Calculated properties

## bare Ir(111) surface, surface Ir atom (bonded to 9 Ir, and to Mo of the adsorbate; 0.1 Å above the adsorbate-free surface's top heavy atom) beside the adsorbed product of the step MoO2Cl2 → MoO2Cl* + Cl*, coverage 0.98 per nm²
r2SCAN ΔSCF on r2SCAN+rVV10 geometries results
remark: its lab check passed, but had no case like this; the product may have lower forms
BE(Ir 4f7/2) relative to the Fermi edge with single-line experimental calibration: 60.60 eV
ΔBE(Ir 4f7/2) vs. the substrate peak: -0.21 eV
initial-state contribution to the Ir 4f7/2 core-level shift relative to the substrate peak: -0.34 eV
final-state term of ΔEB(Ir 4f7/2) relative to the substrate peak: 0.13 eV